InGaP2 (Cmmm); LDA; volume 23.5 Å³ per atom
Ca2SiF8 (C2/m, no. 12); AM05; calculated smallest direct gap 7.426 eV
MgCdO2 (C2/c); OFR2 (remark: doubtful); hole mass (harmonic mean over directions) 1.590 m_e
ordered AgBr0.2I0.8 (I4/mmm, no. 139); LDA (remark: doubtful); mean electron effective mass 0.29 electron masses
Hf-Ti-Fe compound HfTi2Fe (Immm, no. 71); MS0; density of states within about 0.2 eV of the Fermi level 0.848 states/eV per atom; mean Fermi velocity 2.629 10⁵ m/s
zinc yttrium carbide (ZnY3C) (Pm-3m, no. 221); r2SCAN; Drude plasma energy (mean over directions) 2.321 eV; resistivity times mean free path, ρλ (mean over directions) 14.85 10⁻¹⁶ Ω m²
CdBeZn2S4 (P3m1); r2SCAN (remark: without LO-TO splitting); highest zone-center phonon frequency 590 cm⁻¹
Ta2Ti3Ge (R-3m); r2SCAN+SOC; calculated band gap 0.00 eV
K2Cu2SeS (C2/m); PBEsol; bulk modulus 44 GPa
yttrium scandium gallium nitride (YScGa2N4) (P4/mmm, no. 123); PBEsol; bulk modulus 185 GPa
lithium barium titanium oxide (LiBa2TiO6) (Fm-3m, no. 225), on the lattice of LiBa2RuO6; SOGGA (remark: doubtful: a missing or small moment may come from starting with too little spin, or none); density of states within about 0.2 eV of the Fermi level 1.234 states/eV per atom; largest spin moment on one atom 0.000 μB
Zr-Ir-Ga compound ZrIr2Ga (I4/mmm, no. 139); PET-OMat-S (machine-learned potential) (remark: without LO-TO splitting); highest zone-center phonon frequency 225 cm⁻¹
Al2B2P3As (P3m1, no. 156), +4.5% shear strain between [0001] and [11-20]; HISS; calculated smallest direct gap 1.426 eV; energy relative to the unstrained cell 5.539 meV/atom; shear stress 2.426 GPa
Ta-Pd-Rh-Al compound TaPdRhAl (I4/mmm, no. 139); HSEsol; transverse speed of sound in a polycrystal 3.136 km/s; elastic Debye temperature 429.1 K
Ca-Zn compound Ca4Zn (I4/m, no. 87), on the lattice of Sr4Zn; HSEsol; density of states within about 0.2 eV of the Fermi level 0.925 states/eV per atom
hafnium lead nitride (Hf2PbN) (P63/mmc, no. 194); LDA (VWN); calculated band gap 0.00 eV
ordered Mg0.5Zn0.5S0.25Te0.25Se0.5 (Pmm2, no. 25); DD-r2SCANH+SOC; calculated band gap 2.87 eV
Ti-V-Rh compound TiV2Rh9 (P-3m1, no. 164); PBEsol; volume 13.4 Å³ per atom
hexagonal diamond Sn, -1.5% biaxial strain in the (0001) plane, other dimensions held; r2SCAN; mean distance to the nearest neighbour 2.809 Å; shortest distance from Sn to its first shell of neighbours 2.809 Å; longest distance from Sn to its first shell of neighbours 2.835 Å
hafnium zirconium titanium nitride (HfZrTiN3) (P-3m1, no. 164); PET-OMAD-S (machine-learned potential) (remark: without LO-TO splitting); highest zone-center phonon frequency 567 cm⁻¹
titanium copper boride (Ti2CuB2) (P4/mbm, no. 127); optB86b-vdW; formation energy -0.60 eV per atom
LaIr2GeSi (I4mm, no. 107); HSE12s; density of states within about 0.2 eV of the Fermi level 0.256 states/eV per atom
Ga2S2Se (Cc); r2SCAN; static dielectric constant 9.6
SnPtS2Se2 (C2/m), -1.6% uniaxial strain along [001]; PET-MAD-S 1.6+D3(BJ) (machine-learned potential); energy relative to the unstrained cell 2.213 meV/atom; uniaxial stress, positive in tension -1.918 GPa
yttrium scandium copper oxide (Y2ScCu3O6) (C2/m, no. 12); DD-r2SCANH; calculated band gap 4.34 eV
Ta-Mo compound Ta2Mo (P-3m1, no. 164); SevenNet-l3i5 (machine-learned potential); elastic constant C44 40.47 GPa; Poisson's ratio (Hill average) 0.409; longitudinal speed of sound in a polycrystal 4.355 km/s; transverse speed of sound in a polycrystal 1.712 km/s; elastic Debye temperature 223.1 K
CdZn7S5Se3 (P3m1); PET-OMat-S+D3(BJ) (machine-learned potential); lowest optical phonon at the zone centre (negative if imaginary) 24.34 cm⁻¹; mean lattice thermal conductivity at 300 K 3.788 W/(m K); lattice thermal conductivity across the c axis at 300 K 4.812 W/(m K); lattice thermal conductivity along the c axis at 300 K 1.740 W/(m K); mean lattice thermal conductivity at 300 K with a single isotope of each element 3.932 W/(m K)
Ta-Cu compound TaCu (P-6m2, no. 187); vdW-DF (remark: without LO-TO splitting); highest zone-center phonon frequency 191 cm⁻¹
ScAu2Zn (Fm-3m); optB88-vdW; density of states within about 0.2 eV of the Fermi level 0.524 states/eV per atom; mean Fermi velocity 7.006 10⁵ m/s
Cu2Zn4GeSi (P-6m2); MACE-MPA-0 (machine-learned potential); lowest optical phonon at the zone centre (negative if imaginary) 32.42 cm⁻¹
Mg2HfRh4In (P4/mmm); LAK (remark: doubtful: the average over energy may be far from the value at the Fermi level itself, and can even change the other way); density of states within about 0.2 eV of the Fermi level 0.206 states/eV per atom
Mg-Cu-Ag compound Mg3CuAg2 (P4/mmm, no. 123); r2SCAN; density 5.697 g/cm³; mean distance to the nearest neighbour 2.792 Å; lattice constant a 3.215 Å; lattice constant c 9.934 Å; mean distance from the Cu site to its 8 nearest neighbours 2.731 Å